Simulation summary

According to DFT (PBEsol), Sb substituting for Bi in BaMn2Bi2 [I4/mmm] (1 in 10) (remark: not the ground state; doubtful: it relaxed to a cell whose proportions differ from the given one's by over 8%) has a substitution energy of -0.53 eV.
According to DFT (PBEsol), WTi$_{3}$C$_{4}$ [#139] has a volume of 9.9 Å³ per atom.
According to DFT (PBEsol), NiCo$_{3}$Al$_{2}$ [#123] has an elastic constant C13 of 163.4 GPa, an elastic constant C33 of 289.6 GPa, an elastic constant C44 of 156.9 GPa, a largest spin moment on one atom of 0.946 μB and a Poisson's ratio (Hill average) of 0.290.
At the PET-OMat-S (machine-learned potential) level, Ni2CuSn4 [R-3m] shows an elastic constant C44 of 44.04 GPa, a Poisson's ratio (Hill average) of 0.307, a longitudinal speed of sound in a polycrystal of 4.116 km/s, a transverse speed of sound in a polycrystal of 2.171 km/s and an elastic Debye temperature of 269.8 K.
According to r2SCAN meta-GGA, BaMgZn$_{2}$ [#166] has a formation energy of -0.16 eV per atom.
At the r2SCAN meta-GGA level, Y$_{6}$AsBi$_{3}$Sb$_{2}$ [#5] shows a calculated band gap of 0.00 eV.
According to DFT (PBEsol), the Cs$_{2}$LiFeCl$_{6}$(110) surface [#225] (thickness t = 10.6 Å) (remark: not the ground state) has an electron affinity of 5.96 eV.
At the r2SCAN+D3(BJ) level, the TaPt$_{2}$(001) surface [#62] (thickness t = 8.5 Å) shows a surface energy of 2.74 J/m².
According to r2SCAN meta-GGA, Hg substituting for Tl in Li2TlI3 [P-4m2] (1 in 4) has a substitution energy of 1.88 eV.
At the r2SCAN meta-GGA level, Ga$_\text{Zn}$ (site 1 of 2) in CdZn$_{2}$S$_{3}$ [#160] (sublattice concentration 1/8) (remark: doubtful: the moment doesn't fit the electron count, so bands are partly filled on this k-mesh) shows a net spin moment of the cell of 0.630 μB and a largest spin moment on one atom of 0.160 μB.
According to r2SCAN meta-GGA, Co$_{6}$Cu$_{2}$AgAl$_{6}$ [#69] (remark: doubtful: it includes the strain energy of another functional's geometry) has an energy of mixing from Co2CuAl2 and Co2AgAl2 in the I4/mmm structure of 19.52 meV/atom.
According to r2SCAN meta-GGA, the LaInOSe$_{2}$(100) surface [#129] (thickness t = 8.2 Å) has a surface energy of 0.48 J/m².
According to DFT (PBEsol), neutral V$_\text{Si}$ in Nb$_{2}$Ni$_{3}$Si Laves phase (36 atoms/cell) (remark: doubtful: the average over energy may be far from the value at the Fermi level itself, and can even change the other way) has a density of states within about 0.4 eV of the Fermi level of 1.212 states/eV per atom.
According to SCAN, the beta-OsP$_{4}$(001) surface (thickness t = 18.7 Å) (remark: doubtful: it includes the strain energy of another functional's geometry) has a surface energy of 1.83 J/m².
At the HSE06 hybrid DFT level, Te$_\text{P}$ (6-fold site) in Mo$_{2}$P$_{3}$ [#187] (sublattice concentration 1/21) (remark: doubtful: it includes the strain energy of another functional's geometry) shows a substitution energy of 3.51 eV.
According to r2SCAN meta-GGA, ordered CuGa$_{2}$PSe$_{0.5}$S$_{1.5}$ [#5] has a hole mass (harmonic mean over directions) of 0.378 m_e, a shear modulus (Hill average) of 42.31 GPa, a Young's modulus (Hill average) of 108.5 GPa, an energy of mixing from CuGa2PSe2 and CuGa2PS2 in the I-4m2 structure of 0.805 meV/atom, a Poisson's ratio (Hill average) of 0.282 and a longitudinal speed of sound in a polycrystal of 5.553 km/s.
According to r2SCAN meta-GGA, ordered Sn$_{0.2}$Ge$_{0.8}$ [#74] has a density of states within about 0.4 eV of the Fermi level of 0.045 states/eV per atom.
At the HSE06 hybrid DFT level, Zr$_\text{Ti}$ in TiNbCo$_{6}$ [#225] (sublattice concentration 1/4) shows a density of states within about 0.4 eV of the Fermi level of 0.312 states/eV per atom.
According to r2SCAN meta-GGA, Ni substituting for Co in U2Co3Si [P63/mmc] (16.7% Ni) (remark: doubtful) has a net spin moment of the cell of 5.123 μB and a largest spin moment on one atom of 1.325 μB.
At the EAM (force field) level, the Ti$_{3}$Mo$_{2}$Pt(010) surface [#65] (thickness t = 13.2 Å) shows a surface energy of 1.73 J/m².
According to MVS, a BaCuCrAs2(100) slab [No. 119] (4.1 Å slab) has a net magnetic moment of 0.60 μB per atom.
At the MACE-MPA-0 (machine-learned potential) level, Hf5Te4Se4 [C2/m] shows a transverse speed of sound in a polycrystal of 1.879 km/s and an elastic Debye temperature of 209.2 K.
At the HSE06 hybrid DFT level, the Hf$_{4}$IrAu(110) surface [#123] (thickness t = 4.6 Å) shows a work function of 4.02 eV.
According to r2SCAN meta-GGA, La$_{4}$Ni$_{8}$AgAuSb$_{6}$ [#121] has a formation energy of -0.70 eV per atom.
According to HSE06 hybrid DFT, CoSeBr [#59] has a largest spin moment on one atom of 0.030 μB.
At the r2SCAN meta-GGA level, Ru$_{4}$IrCo$_{5}$ [#156] shows a density of states within about 0.4 eV of the Fermi level of 0.917 states/eV per atom, a spin polarisation near the Fermi level of -33.78 % and a largest spin moment on one atom of 1.885 μB.
At the HSE12 level, As$_\text{Sn}$ in ordered CaPd$_{2}$Sn$_{0.5}$Si$_{1.5}$ [#115] (sublattice concentration 1/4) shows a density of states within about 0.4 eV of the Fermi level of 0.356 states/eV per atom.
According to HSE12, W2MnB2 [P4/mbm] (remark: not the ground state) has a density of states within about 0.4 eV of the Fermi level of 0.204 states/eV per atom, a spin polarisation near the Fermi level of 40.73 % and a largest spin moment on one atom of 3.585 μB.
According to r2SCAN meta-GGA, the CaSe$_{2}$O$_{5}$(001) surface [#15] (thickness t = 8.0 Å) has a surface energy of 0.27 J/m².
At the r2SCAN meta-GGA level, the ordered Mg$_{2}$IrGe$_{0.5}$Si$_{0.5}$(11-20) surface [#187] (thickness t = 8.4 Å) shows a work function of 4.19 eV.
According to HSE12, a (10-10)-oriented film of SrPt$_{2}$CuSi$_{2}$ (ca. 11 Å thick, in the ordered crystal's own setting, outermost Pt sites occupied by Co) has a density of states within about 0.2 eV of the Fermi level of 0.273 states/eV per atom and a largest spin moment on one atom of 1.933 μB.
According to DFT (PBEsol), the hexagonal Gd$_{2}$O$_{3}$(0001) surface [#164] (thickness t = 17.5 Å) has a surface energy of 0.86 J/m².